compound & space group & case & functional & remark & E$_{f}$ [eV] \\
\hline
copper(I) telluride (Cu$_{2}$Te) & No. 12 & neutral Cu self-interstitial, 24-atom cell, Cu-rich & SG4 & doubtful: it includes the strain energy of another functional's geometry & 0.45 \\
B4N3P & Amm2 & neutral B vacancy (next to 2 N), 64-atom cell, from the pure elements & PBEsol & - & -0.65 \\
Ca$_{2}$PtGe$_{2}$ & No. 12 & neutral antisite Pt on the Ge sublattice (9-fold site), 30-atom cell, from the pure elements & MACE-MPA-0 (machine-learned potential) & - & -0.14 \\
Rb$_{2}$LiLuCl$_{6}$ & No. 225 & neutral Li-site vacancy, 40-atom cell, from the pure elements & SevenNet-0 (machine-learned potential) & - & 2.85 \\
B$_{3}$P$_{2}$As & No. 25 & neutral B-site vacancy (site 3 of 4), 24-atom cell, from the pure elements & HSE06 & doubtful: it includes the strain energy of another functional's geometry & 3.71 \\
Ag$_{2}$GaAl$_{6}$ & No. 12 & neutral O at an interstitial site, 27-atom cell, from the pure elements & LDA & doubtful: it includes the strain energy of another functional's geometry & -4.01 \\
HfTaAl$_{4}$ & No. 216 & neutral Ta-site vacancy, 24-atom cell, from the pure elements & PET-OMat-S (machine-learned potential) & - & 2.29 \\
UFe₃B₂ & P6/mmm, No. 191 & v_U⁰, 36-atom cell, from the pure elements & r2SCAN & doubtful: it includes the strain energy of another functional's geometry & 3.33 \\
C15 ZrFe$_{2}$ & - & neutral antisite Fe on the Zr sublattice, 24-atom cell, Fe-rich & PET-OMat-S (machine-learned potential) & - & 0.10 \\
K$_{2}$Cu$_{3}$Se$_{4}$O$_{12}$ & No. 2 & neutral O-site vacancy (site 3 of 6), 42-atom cell, from the pure elements & PBEsol & doubtful & 1.52 \\
HfTi$_{4}$NbN$_{6}$ & No. 156 & neutral antisite Hf on the Ti sublattice (site 1 of 4), 48-atom cell, from the pure elements & rev-vdW-DF2 & doubtful: it includes the strain energy of another functional's geometry & 0.07 \\
Mg₂Ir₅ZnB₂ & P4/mbm, No. 127 & Ir_Zn⁰, 40-atom cell, from the pure elements & r2SCAN & doubtful & 1.61 \\
Cu2Sb2Se5 & - & neutral Sb vacancy in a sheet, 36-atom cell, from the pure elements & HSE06 & doubtful: it includes the strain energy of another functional's geometry & 0.10 \\
Zr3TiN4 & I4/mmm & neutral Zr vacancy (site 1 of 2), 32-atom cell, from the pure elements & HSE06 & doubtful: it includes the strain energy of another functional's geometry & 3.33 \\
HfTa2Nb3C6 & P3m1 & neutral Ta vacancy (site 1 of 2), 48-atom cell, from the pure elements & SevenNet-l3i5 (machine-learned potential) & - & 5.12 \\
Hf$_{2}$ZrNbN$_{4}$ & No. 25 & neutral Nb-site vacancy, 32-atom cell, from the pure elements & r2SCAN & - & 0.54 \\
InGaAsSb & No. 115 & neutral antisite Ga on the In sublattice, 32-atom cell, from the pure elements & r2SCAN & - & -0.03 \\
Cs$_{3}$KAg$_{2}$Sb$_{2}$ & No. 6 & neutral antisite K on the Cs sublattice (site 3 of 3), 32-atom cell, from the pure elements & r2SCAN & - & 0.17 \\
Ge$_{15}$C & No. 1 & neutral Ge-site vacancy (site 3 of 15), 32-atom cell, Ge-rich & HSE06 & doubtful: it includes the strain energy of another functional's geometry & 2.58 \\
ZnGaBi & No. 216 & neutral H at an interstitial site, 24-atom cell, from the pure elements & HSE06 & doubtful: it includes the strain energy of another functional's geometry & 0.98 \\
MgBeZn2Te4 & P3m1 & neutral Te vacancy (next to 3 Mg and 1 Zn), 32-atom cell, from the pure elements & PBEsol & - & 2.70 \\
ScTl$_{2}$BiSe$_{4}$ & No. 10 & neutral antisite Tl on the Bi sublattice, 32-atom cell, from the pure elements & PET-OMat-S (machine-learned potential) & - & 0.79 \\
Ga$_{7}$As$_{3}$Sb$_{4}$ & No. 8 & neutral As-site vacancy (site 2 of 3), 42-atom cell, from the pure elements & LDA & doubtful: it includes the strain energy of another functional's geometry & 2.77 \\
ScPt$_{2}$Zn$_{2}$Ga$_{2}$ & No. 166 & neutral antisite Zn on the Sc sublattice, 28-atom cell, from the pure elements & MACE-MPA-0 (machine-learned potential) & - & 2.00 \\
YSc$_{2}$ZrSb$_{2}$ & No. 107 & neutral Sb-site vacancy (next to 4 Sc, 4 Y and 1 Zr), 30-atom cell, from the pure elements & PET-OMat-S (machine-learned potential) & - & 3.78 \\
Y$_{2}$TeSe & No. 160 & neutral Y-site vacancy (site 2 of 2), 28-atom cell, from the pure elements & r²SCAN+SOC & doubtful: it includes the strain energy of another functional's geometry & 1.57 \\
ZnPbTi$_{4}$N$_{2}$ & No. 187 & neutral N-site vacancy, 32-atom cell, from the pure elements & r2SCAN & doubtful: it includes the strain energy of another functional's geometry & 4.60 \\
WPd2 & I4/mmm & neutral Pd vacancy, 27-atom cell, Pd-rich & r2SCAN & - & 2.18 \\
Mg3RuRh2Sn3 & P-62m & neutral Mg vacancy, 27-atom cell, from the pure elements & BEEF-vdW & doubtful: it includes the strain energy of another functional's geometry & 1.53 \\
InAlP$_{2}$ & No. 25 & neutral Cu at an interstitial site, 24-atom cell, from the pure elements & HSE06 & doubtful: it includes the strain energy of another functional's geometry & 1.96 \\
Ba$_{2}$Pd$_{4}$Zn$_{3}$Ga & No. 115 & neutral Ga self-interstitial, 30-atom cell, from the pure elements & PET-OMAD-S (machine-learned potential) & - & 0.87 \\
Sc6Pd5In & C2/m & neutral Pd vacancy (site 1 of 3), 24-atom cell, from the pure elements & HSE06 & doubtful: it includes the strain energy of another functional's geometry & 2.50 \\